RPBE + transition-state theory with r2SCAN vibrations gives the W adatom on (103)-oriented C11b WSi$_{2}$ with a mixed Si/W top layer (unreconstructed) (remark: the same calculation in r2SCAN missed its lab check on pure metals' adatoms; its lowest form is W on Si's site plus Si adatom; this ideal face wouldn't be stable in equilibrium; may not be converged with the cell's size) a log10 of the surface mass-transport diffusivity δD (cm³/s) at 100 °C along [010], stoichiometric crystal of -36.9, a log10 of the surface mass-transport diffusivity δD (cm³/s) at 300 °C along [010], stoichiometric crystal of -27.2 and a log10 of the surface mass-transport diffusivity δD (cm³/s) at 400 °C along [010], stoichiometric crystal of -24.5.